bare Ru(0001), surface Ru atom (bonded to 9 Ru, and to W of the adsorbate; level with the adsorbate-free surface's top heavy atom) beside reacted W(NtBu)2(NMe2)2 (split into C10H24N3W (on Ru) and C2H6N (on Ru)), coverage 0.63 per nm² by r2SCAN ΔSCF on r2SCAN+rVV10 geometries (remark: its lab check passed, but had no case like this; other products may be lower) → core-level Ru 3d5/2 binding energy (from the Fermi level, calibrated to one measured line) 279.67 eV, core-level Ru 3d5/2 binding-energy shift (relative to the substrate's own line) -0.33 eV, initial-state part of the Ru 3d5/2 shift (relative to the substrate's own line) -0.30 eV, final-state (screening) part of the Ru 3d5/2 shift (relative to the substrate's own line) -0.03 eV